First-principles data

With PBEsol (partly with r2SCAN force constants) + T-matrix and Boltzmann transport, we obtain for hydrogen incorporated on the carbon sublattice (HC) in 4H-SiC (space group P63mc, No. 186) (4H polytype, quasi-cubic (k) C site, charge +1, H relaxed off the site, no free-carrier scattering, averaged over directions) (remark: the same calculation in r2SCAN missed its lab check on dopants that give free carriers; the defect's scattering is probably a little low; from a small supercell, whose images affect the defect strongly; rough, as an atom is too loosely held to be harmonic) a concentration of defects at which the phonon thermal conductivity at 300 K falls by 10% of 1.3e+18 cm^-3 and a concentration of defects at which the phonon thermal conductivity at 300 K falls by 50% of 2.5e+19 cm^-3.